DFT results

- Sn₃Ge [P3m1, no. 156]: PET-OMat-S (machine-learned potential) atomic volume 33 A^3/atom